Computed values

Within r²SCAN, an Y₃Bi gate on ZrO₂ (remark: a learned potential made the glass; this method failed a lab check: effective work function on HfO₂) is found to have an effective workfunction Φ_eff of 3.55 eV.
Within r²SCAN, an AlRu gate on Al₂O₃ (remark: a learned potential made the glass; this method failed a lab check: effective work function on HfO₂) is found to have an effective workfunction Φ_eff of 3.82 eV.
Within r2SCAN+rVV10 with HSE06 band edges, the cubic SnF₃(111)/trigonal InSiTe₃(0001) interface is found to have a valence-band offset (SnF₃ minus InSiTe₃) of -1.60 eV and a conduction-band offset (SnF₃ minus InSiTe₃) of 1.50 eV.
rock-salt NiO(100) covered by face-centered cubic Pb(110) was studied in r2SCAN+rVV10 with HSE06 band edges (remark: this method failed a lab check: a barrier's change between two metals on one substrate), where its n-type SBH equals 2.57 eV and its p-type SBH equals 2.06 eV.